Simulation summary

Calculations on a BaCuSF(100) slab (No. 129) (film thickness 4.0 Å) with hybrid DFT (HSE06) yield a calculated band gap Eg of 2.16 eV. In experiments on BaCuSF (P4/nmm), the band gap is 3.2 eV (298 K, bulk sample, undoped).

Calculations on a neutral Rh-on-Zn antisite defect in ScRhZn₄ (No. 216) (24-atom supercell, referenced to the pure elements) with TM (remark: doubtful: it includes the strain energy of another functional's geometry) yield a formation energy of 0.66 eV.